{"compound": "Os9O10", "space_group": "P-1", "method": "MS0", "remark": "doubtful: it includes the strain energy of another functional's geometry", "formation energy [eV/atom]": 0.0}
{"compound": "tetragonal mercury thioindate", "space_group": "I-4", "method": "PBEsol+D3", "hole mass (harmonic mean over directions) [m_e]": 0.292, "shear modulus (Hill average) [GPa]": 17.15, "Young's modulus (Hill average) [GPa]": 44.86, "elastic constant C11 [GPa]": 49.93, "elastic constant C12 [GPa]": 32.53}